Compound; Symmetry; Case; Functional; Remark; Result
C; Fd-3m; Al on C's site next to interstitial C, charge -2, spin 1/2, about Cs symmetry, nucleus: C with 3 C at 1.32 to 1.40 Å, part of the defect and with the most spin; DD-PBE0 on HSE06 geometries; -; "isotropic HFCC for ¹³C 71.1 MHz; ¹³C anisotropic hyperfine parameter b (A∥ = a + 2b) 76.7 MHz; net unpaired spin inside the atomic Voronoi polyhedron 0.643 electrons"
4H-SiC; -; aluminum replacing silicon adjacent to germanium replacing silicon, 4H polytype, charge 0, spin 1/2, on the hexagonal site of Si and the hexagonal site of Si, about C1 symmetry, nucleus: C with 4 Si at 1.89 to 1.90 Å, 3.0 Å from the atom with the most spin; r2SCAN on HSE06 geometries; "probably depends on the cell's size; in a test radical the isotropic part was over 25% off the all-electron value"; "isotropic HFCC for ¹³C 10.4 MHz; ¹³C anisotropic hyperfine parameter b (A∥ = a + 2b) 7.35 MHz"